DFT results

| Crystal | Case | Theory | Remark | Zero-frequency relative permittivity along a | Static dielectric tensor component εbb | Static permittivity parallel to the c axis |
|---|---|---|---|---|---|---|
| rutile TiO₂/HfO₂ (001) superlattice | 1 and 3 cation planes in turn, stress-free, space group Cmmm, the ideal rutile cell's axes a ≤ b, single domain at 0 K and fixed strain | r2SCAN+rVV10 with its own Born charges and ε∞ | this method missed its lab check; undoped rutile TiO2 comes out much too soft | 40.4 | 40.4 | 50.5 |